DFT results

Compound & Space group & System & Theory & Result \\
\hline
BiHf$_4$AsP$_2$ & P-6m2 & (11-20) face, 5.6 Å thick film & DFT (r2SCAN) & mean NN distance 2.538 Å; slab thickness d between the centres of the outermost atoms 4.799 Å; shortest interatomic distance d$_{min}$ 2.425 Å \\
PtSn$_2$Se$_6$ & P-31m & two-dimensional crystal, 1L nanosheet & r2SCAN+rVV10 & mean NN distance 2.554 Å; z$_{max}$ − z$_{min}$ of the atomic positions 2.984 Å; length of lattice vector a 6.522 Å \\
GaAl$_2$P$_2$As & Imm2 & (010) face, 5.9 Å thick film & DFT (r2SCAN) & mean NN distance 2.361 Å; slab thickness d between the centres of the outermost atoms 4.488 Å; shortest interatomic distance d$_{min}$ 2.322 Å \\
Pd$_2$Ca$_4$N & I4/mmm & (100) face, 11.7 Å thick film & DFT-PBEsol & mean NN distance 2.517 Å; slab thickness d between the centres of the outermost atoms 9.704 Å; shortest interatomic distance d$_{min}$ 2.294 Å \\
BaNiSi & Cmce & (001) surface, 3.8 Å film & DFT (r2SCAN) & mean NN distance 2.536 Å; slab thickness d between the centres of the outermost atoms 2.622 Å; shortest interatomic distance d$_{min}$ 2.115 Å \\
AuLa$_2$Ge & - & thin (110)-oriented layer, ≈10-Å-thick layer with the outermost La substituted by Lu, indices in the ordered crystal's lattice basis & DFT-PBEsol & mean NN distance 2.971 Å; z$_{max}$ − z$_{min}$ of the atomic positions 7.479 Å; nearest-neighbor distance between a substituted site and the rest of the film 2.799 Å \\
V$_2$S & P4/nmm & two-dimensional crystal, 1L nanosheet & r2SCAN+D3(BJ) & mean NN distance 2.414 Å; z$_{max}$ − z$_{min}$ of the atomic positions 6.341 Å; length of lattice vector a 3.062 Å \\
LaNbO4 & Cmc21 & (110) surface, 7.6 Å film & hybrid DFT (HSE06) & mean NN distance 1.966 Å; slab thickness d between the centres of the outermost atoms 7.069 Å; shortest interatomic distance d$_{min}$ 1.789 Å \\
L12 Rh$_3$Sc & - & (311) face, 7.0 Å thick film & DFT (r2SCAN) & mean NN distance 2.627 Å; slab thickness d between the centres of the outermost atoms 5.550 Å; shortest interatomic distance d$_{min}$ 2.600 Å \\
Al$_3$Rh & P6$_3$/mmc & (11-20) face, 4.3 Å thick film & DFT (r2SCAN) & mean NN distance 2.496 Å; slab thickness d between the centres of the outermost atoms 2.491 Å; shortest interatomic distance d$_{min}$ 2.452 Å \\
PtCoSe$_4$ & P2/m & two-dimensional crystal, 2-layer-thick film & r2SCAN+rVV10 & mean NN distance 2.390 Å; z$_{max}$ − z$_{min}$ of the atomic positions 7.689 Å; mean interlayer d-spacing 5.067 Å \\
magnesium orthovanadate & R-3m & (0001) face, 9.1 Å thick film & hybrid DFT (HSE06) & mean NN distance 1.729 Å; slab thickness d between the centres of the outermost atoms 6.941 Å; shortest interatomic distance d$_{min}$ 1.661 Å \\